DFT results

PBE+D3 gives Ba substituting for K (14-fold site) in K3Au3Sb2 (R-3m) (1 in 12) a calculated maximum gap around the Fermi energy of 0.913 eV and a calculated HOMO-LUMO energy gap ΔEHL of 0.000 eV.
PBEsol gives Cd substituting for Bi in a sheet of BiSbTe3 (1 in 4) (remark: doubtful) a calculated maximum gap around the Fermi energy of 0.808 eV.